{"formula": "(0001) face of beta-Si3N4 carrying 6.0 OH sites and 6.0 NH sites per nm²", "case": "band of the antisymmetric Hf-Cl stretch of Cl bonded to Hf (2 modes per cell) at the reacting site after the step O-H* + HfCl4 → O-HfCl3* + HCl, cell covering 1.5 square nanometres", "xc": "PBEsol", "remark": "such values missed their lab check in r2SCAN+rVV10; the product may have lower forms; less sure, as it couples to atoms that were held", "intensity-weighted band centre (harmonic) [cm⁻¹]": 393}
{"formula": "H-terminated Si0.5Ge0.5(100)-(2×1) (one H per dimer atom)", "case": "Zn atom (in CH3Zn; bonded to C, and to Ge of the surface) of reacted ZnMe2 (split into CH3Zn (on Ge) and CH3 (on Si)), surface coverage 0.82 nm⁻²", "xc": "r²SCAN ΔSCF on r²SCAN+rVV10 geometries", "remark": "its lab check passed, but had no case like this; one random arrangement of the alloy; its calibration, in a metal, may not carry over; other products may be lower", "Zn 2p3/2 binding energy (referenced to the vacuum level of the adsorbate-free surface, calibrated to one measured line) [eV]": 1027.30}
{"formula": "monoclinic zirconium(IV) oxide", "sg": "P21/c", "case": "Sn_Zr defect, total magnetization (μB): 1 for q = -1, 0 for q = -2", "xc": "DD-r²SCAN", "remark": "one charge is never the lowest (negative U); the host also self-traps holes; such values missed their lab check", "vertical emission energy for radiative hole capture at charge state -2 [eV]": 3.42, "vertical photoionization energy for hole emission from charge state -1 [eV]": 5.68}
{"formula": "(0001)-oriented wurtzite Al0.67Sc0.33N between shorted (110)-oriented molybdenum electrodes", "case": "8 cation planes thick, ordered alloy with zigzag chains of the rarer cation, bcc Mo strained to fit the film, abrupt single-domain model, with 1/3 N removed for each outermost cation at its top interface, polarized toward the top interface, planes counted from the interface that the polarization points away from", "xc": "r²SCAN+rVV10", "remark": "not checked against measurements", "DOS at the Fermi level in cation layer 7 [per eV per cation]": 0.022, "DOS at the Fermi level in cation layer 8 [per eV per cation]": 0.088}
{"formula": "W on Ga's site with added H near the interface of amorphous Al2O3 on β-Ga2O3(-201)", "case": "depth 0.3 Å in β-Ga2O3 (from interface 1)", "xc": "TASK", "remark": "one site in one model; not checked against measurements", "(+1/0) charge transition level above the VBM of β-Ga2O3 [eV]": 3.29}
{"formula": "clean AlN(10-10) surface", "case": "F atom (in C5H2F5O2; bonded to C, and to Al of the surface) of reacted hexafluoroacetylacetone (enol) (split into C5H2F5O2 (on Al and N) and F (on Al)), surface coverage 1.08 nm⁻²", "xc": "r²SCAN on r²SCAN+rVV10 geometries", "remark": "other products may be lower", "atoms-in-molecules (AIM) charge on F in the ground state [e]": -0.70, "F Bader charge (core-hole state, incl. hole charge) [e]": 0.00, "gain in QTAIM electron population of the adsorbate due to the core hole (exaggerates the charge transfer)": 0.18}
{"formula": "InSe/Al2Te3 heterobilayer with polar α-In2Se3-type Al2Te3", "case": "1×1 on 1×1, polar layer lattice-matched by strain and polarized toward InSe, contact on its tetrahedral side", "xc": "rev-vdW-DF2", "remark": "not checked against measurements; rough, as the gap is nearly or fully closed; sensitive to the choice of valence shells", "binding energy between the layers [meV/Å^2]": 16.63, "vdW gap d_vdW (atomic plane to atomic plane) [angstrom]": 3.220}
{"formula": "amorphous HfO2 with a surface OH density of 6.7 nm⁻²", "case": "band of the Hf-O stretch of OH bonded to Hf (mixed with the bend of OH bonded to Hf; 2 modes per cell) at the reacting site before the step O-H* + MoO2Cl2 → O-MoO2Cl* + HCl, cell covering 1.2 square nanometres", "xc": "r²SCAN+rVV10", "remark": "such values missed their lab check in r2SCAN+rVV10; one small patch, and a learned potential made the glass", "intensity-weighted band centre (harmonic) [cm⁻¹]": 568}
{"formula": "amorphous In-Ga-Zn oxide (In:Ga:Zn = 3:1:2)", "case": "In atom (with a share of the trapped electrons; neighbours O at 2.06, 2.15 and 2.16 Å; nearest metal In at 2.87 Å; 1.28 Å from the defect) at an O vacancy with one H 4.0 Å away (charge -1; as H on metal; the missing O was bonded to 2 In and 2 Zn; the metals nearest to the vacant site are In at 1.3 Å, In at 1.7 Å, In at 2.8 Å, Zn at 3.8 Å and Ga at 3.8 Å)", "xc": "r2SCAN", "remark": "not checked against measurements; a learned potential made the glass; metals trap two of the electrons, and in HSE06 such forms are almost never as stable as charge +1; without the cell's charged background, about 0.2 eV higher per unit of positive charge; with the core hole its sign may differ", "In 1s binding energy shift without final-state effects, relative to the In average in the defect-free film [eV]": 0.06, "initial-state contribution to the In 1s binding energy shift, referenced to the same atom with no defect present [eV]": 0.36}
{"formula": "decomposition of surface-bound CH2CH(O)CCH to surface-bound CHCCH(CH)O and hydrogen adatom on Rh(100)", "xc": "harmonic transition-state theory on RPBE//rev-vdW-DF2", "log10 of the forward rate coefficient in s⁻¹ at 200 °C": 8.3, "log10 of the forward rate coefficient in s⁻¹ at 300 °C": 9.2, "log10 of the forward rate coefficient in s⁻¹ at 400 °C": 9.8, "log10 of the reverse rate coefficient in s⁻¹ per surface site at 300 °C, for unit coverages of the reacting species": 8.6}
{"formula": "Br-terminated Si(111) (one Br per surface Si atom)", "case": "etch step (*Si)3SiBr + H2O(g) + H2O(g) → (*Si)3Si(OH) + HBr(g) + H2O(g) (H2O replacing Br, with a second H2O as the proton's relay), computational cell spanning 1.15 nm² in the surface plane", "xc": "HSE06-D3(BJ)//r²SCAN+rVV10 with a CCSD(T) cluster correction", "remark": "not checked against measurements", "pre-reaction coadsorption energy of the two molecules (negative values indicate binding) [eV]": -0.44, "reaction energy from separated reactants to separated products [eV]": 0.18, "adsorbed product complex energy with respect to the isolated reactants [eV]": -0.41, "product desorption energy (total for both gas molecules) [eV]": 0.59}
{"formula": "gas-phase reaction between Mo(N(CH3)2)4 and Si2H6 that forms MoH(N(CH3)2)3 and CH3N(CH3)SiH2SiH3", "xc": "r²SCAN-D4//ωB97X-D3(BJ)", "remark": "not checked against measurements; the saddle lies below the separated products", "singlet TS enthalpy relative to isolated reactants (T = 298 K) [kJ/mol]": 15.6}